First-principles data

crystal  symmetry  case  functional  remark  theoretical band gap [eV]
MgCd2SSe2  Imm2  (100) surface, 12.6 Å film  HLE17  -  2.54
(001)-oriented BaCaPb surface  Pnma  9.6 Å film  HSE06  -  0.37
Co<sub>2</sub>NiSi<sub>3</sub>  -  (11-20)-oriented slab, about 8 Å thick ({110} on the underlying cubic axes), with Ir for the outermost Co  HSE06  -  0.00
CaMg5Se6  C2/m  (010) surface, 11.7 Å film  HISS+SOC  -  2.29
TaW2SnS8  Cm  sheet, 1 layer  HSE06+D3(BJ)  -  0.00
AsGa<sub>2</sub>In<sub>2</sub>P<sub>3</sub>  Cm  -  SCAN+rVV10  -  0.69
(11-20)-oriented LaLuO<sub>2</sub> surface  R-3m  5.1 Å film  r2SCAN+D4  -  0.00
F<sub>6</sub>FrMnRb  F-43m  -  HSE06  -  5.60
Cd<sub>2</sub>S<sub>5</sub>Zn<sub>3</sub>  Cm  -  r²SCAN  -  1.92
MoSe<sub>3</sub>SnTe  Pm  -  MVS  -  0.00
AsO (arsenic monoxide)  P-1  -  HSE06+D3(BJ)  doubtful  0.41
(110)-oriented Al<sub>2</sub>CoRh surface  Fm-3m  12.3 Å film  WC  -  0.00
NbO<sub>10</sub>V<sub>3</sub>  Pm  -  r2SCAN+rVV10  -  1.87
I<sub>5</sub>In<sub>4</sub>Tl  Immm  -  PBEsol  -  0.94
Ba3Ge4  Immm  (010) surface, 12.4 Å film  HISS  -  0.00
InSbSe<sub>5</sub>Sn<sub>2</sub>  Cmc2<sub>1</sub>  -  LDA  -  0.71